First-principles data

Task: estimate the r2SCAN result for a Zn atom (bonded to 4 O; 2.43 Å from the defect) at interstitial H (charge -1; as a hydroxyl; nearest metals Zn at 2.4 Å, Zn at 2.5 Å, Zn at 2.5 Å, Zn at 2.8 Å and Zn at 3.1 Å) in amorphous GaZnO_x (Ga/Zn = 1/5) (remark: such values missed their lab check; a learned potential made the glass; it may ionize in a larger cell; metals trap two of the electrons, and in HSE06 such forms are almost never as stable as charge +1).
Answer: C_Q (e²qQ/h) of ⁶⁷Zn -12.7 MHz and EFG asymmetry parameter η 0.53

Q: What does HSE06 on r2SCAN geometries give for a Zn atom (bonded to 4 O; 2.71 Å from the defect) at interstitial H (charge -1; as a hydroxyl; nearest metals Zn at 2.4 Å, Zn at 2.4 Å, Zn at 2.7 Å, Zn at 2.9 Å and Ga at 3.3 Å) in amorphous GaZnO_x (Ga/Zn = 1/2) (remark: such values missed their lab check; a learned potential made the glass; metals trap two of the electrons, and in HSE06 such forms are almost never as stable as charge +1; includes a lasting rearrangement of the glass)?
A: The C_Q (e²qQ/h) of ⁶⁷Zn is 27.9 MHz.

Task: estimate the r2SCAN result for a Zn atom (bonded to 4 O; 3.78 Å from the defect) at an O vacancy (charge +2; the missing O was bonded to 2 In and 1 Ga; nearest metals Ga at 1.8 Å, In at 2.4 Å, In at 2.6 Å, Zn at 3.2 Å and In at 3.5 Å) in amorphous In-Ga-Zn oxide (In:Ga:Zn = 5:1:6) (remark: such values missed their lab check; a learned potential made the glass).
Answer: C_Q (e²qQ/h) of ⁶⁷Zn -18.9 MHz and EFG asymmetry parameter η 0.69